At the r2SCAN meta-GGA level, La₂Ni₄CuGe₃ [P4̄m2] shows a mean net atomic charge of La from Bader analysis of 1.55 e, a mean net atomic charge of Ni from Bader analysis of -0.40 e, a mean net atomic charge of Cu from Bader analysis of -0.19 e and a mean net atomic charge of Ge from Bader analysis of -0.43 e.

At the r2SCAN+rVV10 level, La₄Mn₂As₅ [P3̄m1] shows a mean net atomic charge of La from Bader analysis of 1.63 e, a mean net atomic charge of Mn from Bader analysis of 0.80 e and a mean net atomic charge of As from Bader analysis of -1.63 e.

At the r2SCAN meta-GGA level, LaGeF₇ [P2₁/c] shows a mean net atomic charge of La from Bader analysis of 2.45 e, a mean net atomic charge of Ge from Bader analysis of 2.83 e and a mean net atomic charge of F from Bader analysis of -0.75 e.

According to r2SCAN+rVV10, Tl₃O(OH) [C2/m] has a mean net atomic charge of Tl from Bader analysis of 0.62 e, a mean net atomic charge of O from Bader analysis of -1.18 e and a mean net atomic charge of H from Bader analysis of 0.52 e.

According to r2SCAN+rVV10, C₁₈H₁₈N₂O [P2₁] has a mean net atomic charge of C from Bader analysis of 0.13 e, a mean net atomic charge of H from Bader analysis of 0.07 e, a mean net atomic charge of O from Bader analysis of -1.21 e and a mean net atomic charge of N from Bader analysis of -1.18 e.

At the r2SCAN meta-GGA level, Hf₃CPN [P3̄m1] shows a mean net atomic charge of Hf from Bader analysis of 1.92 e, a mean net atomic charge of C from Bader analysis of -2.16 e, a mean net atomic charge of P from Bader analysis of -1.61 e and a mean net atomic charge of N from Bader analysis of -2.00 e.

According to r2SCAN+rVV10, C₄HClN₂S₂ [P2₁/c] has a mean net atomic charge of C from Bader analysis of 0.43 e, a mean net atomic charge of H from Bader analysis of 0.16 e, a mean net atomic charge of N from Bader analysis of -1.34 e, a mean net atomic charge of S from Bader analysis of 0.49 e and a mean net atomic charge of Cl from Bader analysis of -0.17 e.

At the r2SCAN+rVV10 level, NpOI [P4/nmm] shows a mean net atomic charge of Np from Bader analysis of 2.02 e, a mean net atomic charge of O from Bader analysis of -1.35 e and a mean net atomic charge of I from Bader analysis of -0.68 e.